Calculated properties

When trigonal NbPt4S6Se4 (P3m1) (uniaxial [11-20] strain of +2.4%) is calculated with HSE06, the density of electronic states g(E) within roughly 0.4 eV on either side of the Fermi level is 0.136 states/eV per atom.
We ran PBEsol on LaNi7O12 (Im-3) and found that its density of electronic states g(E) within roughly 0.4 eV on either side of the Fermi level is 0.691 states/eV per atom, its spin polarization P close to the Fermi level is -20.61 % and its largest single-site spin moment (m_max) is 0.454 Bohr magnetons.
When La8Pd2Se2S3O (C2/m) (at 4.5 GPa) is calculated with r²SCAN, the density of electronic states g(E) within roughly 0.4 eV on either side of the Fermi level is 0.563 states/eV per atom.
When TiCoGe (Pnma) is calculated with AM05, the density of electronic states g(E) within roughly 0.4 eV on either side of the Fermi level is 0.770 states/eV per atom.
We ran r²SCAN on orthorhombic Ni6Al5Sn (Cmmm) and found that its density of electronic states g(E) within roughly 0.4 eV on either side of the Fermi level is 0.390 states/eV per atom.
We ran HSE12s on WCrPt6 (Pmm2) and found that its density of electronic states g(E) within roughly 0.4 eV on either side of the Fermi level is 0.526 states/eV per atom and its largest single-site spin moment (m_max) is 3.549 Bohr magnetons.
We ran SCAN+rVV10 on monoclinic AgGe2Te3 (C2/c) and found that its density of electronic states g(E) within roughly 0.4 eV on either side of the Fermi level is 0.438 states/eV per atom.
When orthorhombic CoNiAg14 (Cmmm) is calculated with LDA, the density of electronic states g(E) within roughly 0.4 eV on either side of the Fermi level is 0.576 states/eV per atom, the spin polarization P close to the Fermi level is -30.63 % and the largest single-site spin moment (m_max) is 1.482 Bohr magnetons.
We ran PBEsol on orthorhombic Ta5MoSi8 (Amm2) and found that its density of electronic states g(E) within roughly 0.4 eV on either side of the Fermi level is 0.408 states/eV per atom.
We ran r²SCAN on trigonal AuAgNi6In4 (P3m1) and found that its density of electronic states g(E) within roughly 0.4 eV on either side of the Fermi level is 0.558 states/eV per atom.
We ran vdW-DF-cx on NbGeC2 (P3m1) and found that its density of electronic states g(E) within roughly 0.4 eV on either side of the Fermi level is 0.338 states/eV per atom.
We ran PBEsol on C10H8Cl2AuI2N2 (P-1) (remark: doubtful: a missing or small moment may come from starting with too little spin, or none) and found that its density of electronic states g(E) within roughly 0.4 eV on either side of the Fermi level is 0.110 states/eV per atom.
We ran HSE06 on orthorhombic Ni4V2Ge5 (Ibam) (uniaxial [100] strain of -1%) and found that its density of electronic states g(E) within roughly 0.4 eV on either side of the Fermi level is 0.417 states/eV per atom.
We ran LDA on trigonal TiWS2Se2 (P-3m1) (biaxial ε∥ = +1%, (0001) plane) and found that its density of electronic states g(E) within roughly 0.4 eV on either side of the Fermi level is 0.308 states/eV per atom.
When Fe2BiSbO8 (Immm) is calculated with r²SCAN, the density of electronic states g(E) within roughly 0.4 eV on either side of the Fermi level is 0.318 states/eV per atom and the largest single-site spin moment (m_max) is 2.763 Bohr magnetons.
When trigonal ZrSn3S6Te2 (P3m1) is calculated with HSE06+D3(BJ), the density of electronic states g(E) within roughly 0.4 eV on either side of the Fermi level is 0.128 states/eV per atom.